According to rev-vdW-DF2 on r2SCAN+rVV10 geometries, one Br atom on free-standing graphene with a divacancy whose 4 rim atoms are replaced by O (remark: r2SCAN+rVV10 missed the one such barrier measured; bonds of the sheet break open; the atom probably desorbs more easily than it passes; partly strain, at r2SCAN+rVV10's lattice constant) has a barrier to pass through the sheet from where it lands of 3.21 eV.
According to RPBE on r2SCAN+rVV10 geometries, one Pt atom on free-standing pristine monolayer 1H-WSe2, at 2% biaxial tension (remark: not checked against measurements; the top is a crossing of two electronic states) has a barrier to pass through the sheet from where it lands of 2.12 eV.
At the RPBE on r2SCAN+rVV10 geometries level, one Re atom on free-standing graphene with a divacancy rebuilt as three pentagons and three heptagons (remark: not checked against measurements) shows a barrier to pass through the sheet from where it lands of 1.94 eV.
According to HSE06+rVV10 on r2SCAN+rVV10 geometries, single Cd atom on suspended single-layer 1T-HfSe2 with one V_Se in the top face (remark: not checked against measurements; assumes that the spin changes freely) has a barrier to pass through the sheet from where it lands (from above) of 2.88 eV and a barrier to pass through the sheet from where it lands (from below) of 1.76 eV.
According to r2SCAN+rVV10, one Se atom on free-standing monolayer h-BN with a four-atom hole (one N and its three neighbours) whose 6 rim atoms are replaced by O (remark: r2SCAN+rVV10 missed the one such barrier measured; the atom probably desorbs more easily than it passes) has a barrier to pass through the sheet from where it lands of 1.32 eV.
According to HSE06+rVV10 on r2SCAN+rVV10 geometries, Ta single atom on a free-standing 1H-MoTe2 monolayer with a single O-for-Te substitution in the top Te layer (remark: not checked against measurements; the top is a crossing of two electronic states; the path crosses beside the opening; a trap on the path costs more to leave; from below, a trap on the path costs more to leave) has a barrier to pass through the sheet from where it lands (from above) of 4.93 eV and a barrier to pass through the sheet from where it lands (from below) of 0.13 eV.
At the r2SCAN+rVV10 level, lone calcium adatom on suspended monolayer 1H-WS2 with one W vacancy and its entire first S coordination shell of six atoms also vacant (remark: not checked against measurements; the empty opening is metastable; leaving the opening costs more) shows a barrier to pass through the sheet from where it lands of 0.68 eV.
According to rev-vdW-DF2 on r2SCAN+rVV10 geometries, Mg single atom on a free-standing 1H-MoSe2 monolayer with a single O-for-Se substitution in the top Se layer (remark: not checked against measurements) has a barrier to pass through the sheet from where it lands (from above) of 4.29 eV and a barrier to pass through the sheet from where it lands (from below) of 3.59 eV.
According to rev-vdW-DF2 on r2SCAN+rVV10 geometries, one S atom on free-standing monolayer h-BN with a four-vacancy pore of one removed N and its three neighbours, its 6 rim atoms exchanged for O (remark: r2SCAN+rVV10 missed the one such barrier measured; a lower path may be missing; the atom probably desorbs more easily than it passes; partly strain, at r2SCAN+rVV10's lattice constant) has a barrier to pass through the sheet from where it lands of 0.91 eV.
According to r2SCAN+rVV10, an Ta adatom on monolayer 1H-MoS2 (free-standing, one S vacancy in the upper face) under 4% biaxial tension (remark: not checked against measurements; from below, a trap on the path costs more to leave; leaving the opening costs more) has a barrier to pass through the sheet from where it lands (from above) of 2.24 eV and a barrier to pass through the sheet from where it lands (from below) of 0.36 eV.
At the RPBE on r2SCAN+rVV10 geometries level, isolated In atom on free-standing monolayer 1H-MoS2 stretched biaxially by 2%, with two closest-spaced S vacancies on opposite faces (remark: not checked against measurements) shows a barrier to pass through the sheet from where it lands of 3.26 eV.
According to rev-vdW-DF2 on r2SCAN+rVV10 geometries, one Cs atom on free-standing monolayer 1H-WSe2 with a vacancy of one W and all its six Se neighbours (remark: not checked against measurements; the empty opening is metastable; leaving the opening costs more) has a barrier to pass through the sheet from where it lands of 1.11 eV.